Computed values

alpha-MgCl2 (space group R-3m); r2SCAN+rVV10 shifted to the HSE06 gap; zero-frequency electronic refractive index 1.71; high-frequency relative permittivity 2.92; index of refraction n for 589 nm light 1.73; long-wavelength refractive-index anisotropy 0.023; birefringence at a wavelength of 589 nm 0.024; Abbe number Vd 53; vs experiment: refractive index = 1.6
BaErCuTe2Se (space group Cmcm); r2SCAN+rVV10 shifted to the HSE06 gap; zero-frequency electronic refractive index 2.77; high-frequency relative permittivity 7.69; index of refraction n for 589 nm light 3.13; long-wavelength refractive-index anisotropy 0.058; birefringence at a wavelength of 589 nm 0.156; direct absorption edge (α = 1 μm⁻¹) 1.87 eV
Na3TlAt4 (space group Cmmm); r2SCAN+rVV10 shifted to the HSE06 gap; zero-frequency electronic refractive index 2.15; high-frequency relative permittivity 4.60; index of refraction n for 589 nm light 2.27; long-wavelength refractive-index anisotropy 0.026; birefringence at a wavelength of 589 nm 0.036; Abbe number Vd 12
LiZn2V3O8 (space group C2/c); r2SCAN+U shifted to the HSE06 gap; zero-frequency electronic refractive index 2.30; high-frequency relative permittivity 5.27; index of refraction n for 589 nm light 2.68; long-wavelength refractive-index anisotropy 0.402; birefringence at a wavelength of 589 nm 0.983; direct absorption edge (α = 1 μm⁻¹) 2.23 eV
C3H8N10O (space group P-1); r2SCAN+rVV10 shifted to the HSE06 gap; zero-frequency electronic refractive index 1.70; high-frequency relative permittivity 2.90; index of refraction n for 589 nm light 1.73; long-wavelength refractive-index anisotropy 0.309; birefringence at a wavelength of 589 nm 0.330; Abbe number Vd 39
ZnC8O4F4·4H2O (space group P-1); r2SCAN+rVV10 shifted to the HSE06 gap; zero-frequency electronic refractive index 1.68; high-frequency relative permittivity 2.81; index of refraction n for 589 nm light 1.71; long-wavelength refractive-index anisotropy 0.282; birefringence at a wavelength of 589 nm 0.318; Abbe number Vd 26
CsBiGeI6 (space group P312); r2SCAN shifted to the HSE06 gap with spin–orbit coupling; zero-frequency electronic refractive index 2.33; high-frequency relative permittivity 5.42; index of refraction n for 589 nm light 2.75; long-wavelength refractive-index anisotropy 0.089; birefringence at a wavelength of 589 nm 0.297; direct absorption edge (α = 1 μm⁻¹) 2.21 eV
C9H11ClN6O2 (space group P21); r2SCAN+rVV10 shifted to the HSE06 gap; zero-frequency electronic refractive index 1.77; high-frequency relative permittivity 3.13; index of refraction n for 589 nm light 1.83; long-wavelength refractive-index anisotropy 0.270; birefringence at a wavelength of 589 nm 0.319; Abbe number Vd 14
GaSiO3 (space group P-31m); r2SCAN shifted to the HSE06 gap; zero-frequency electronic refractive index 1.78; high-frequency relative permittivity 3.17; index of refraction n for 589 nm light 1.80; long-wavelength refractive-index anisotropy 0.044; birefringence at a wavelength of 589 nm 0.053; Abbe number Vd 45
calcium zinc aluminum oxide (Ca14Zn4Al12O35) (space group F23); r2SCAN shifted to the HSE06 gap; zero-frequency electronic refractive index 3.24; high-frequency relative permittivity 10.5; index of refraction n for 589 nm light 1.52; direct absorption edge (α = 1 μm⁻¹) 0.60 eV; computed absorption threshold measured from the band-gap energy 0.20 eV; direct absorption edge (α = 10 μm⁻¹) 0.60 eV
Ba2PaIrS6 (space group Fm-3m); r2SCAN shifted to the HSE06 gap; zero-frequency electronic refractive index 2.84; high-frequency relative permittivity 8.05; index of refraction n for 589 nm light 3.29; direct absorption edge (α = 1 μm⁻¹) 2.35 eV; computed absorption threshold measured from the band-gap energy 0.17 eV; direct absorption edge (α = 10 μm⁻¹) 2.51 eV
RbY2AgSe4 (space group Cmcm); r2SCAN+rVV10 shifted to the HSE06 gap; zero-frequency electronic refractive index 2.48; high-frequency relative permittivity 6.14; index of refraction n for 589 nm light 2.68; long-wavelength refractive-index anisotropy 0.070; birefringence at a wavelength of 589 nm 0.098; direct absorption edge (α = 1 μm⁻¹) 2.38 eV
InSe2O5F (space group C2221); r2SCAN shifted to the HSE06 gap; zero-frequency electronic refractive index 1.84; high-frequency relative permittivity 3.40; index of refraction n for 589 nm light 1.88; long-wavelength refractive-index anisotropy 0.043; birefringence at a wavelength of 589 nm 0.045; Abbe number Vd 32
bismuth oxide (Bi2O3) (space group Pbcn); r2SCAN shifted to the HSE06 gap with spin–orbit coupling; zero-frequency electronic refractive index 2.40; high-frequency relative permittivity 5.76; index of refraction n for 589 nm light 2.54; long-wavelength refractive-index anisotropy 0.198; birefringence at a wavelength of 589 nm 0.238; Abbe number Vd 13; vs experiment: Bi2O3 (monoclinic, P21/c): refractive index = 2.45 (at 589 nm, only one index listed)
francium radium niobium oxide (FrRa2Nb3O10) (space group P4/mmm); r2SCAN shifted to the HSE06 gap; zero-frequency electronic refractive index 2.09; high-frequency relative permittivity 4.38; index of refraction n for 589 nm light 2.15; long-wavelength refractive-index anisotropy 0.011; birefringence at a wavelength of 589 nm 0.003; Abbe number Vd 24
Cs2RbGaBi2 (space group Ibam); r2SCAN+rVV10 shifted to the HSE06 gap; zero-frequency electronic refractive index 3.05; high-frequency relative permittivity 9.30; index of refraction n for 589 nm light 3.33; long-wavelength refractive-index anisotropy 0.256; birefringence at a wavelength of 589 nm 0.500; direct absorption edge (α = 1 μm⁻¹) 0.87 eV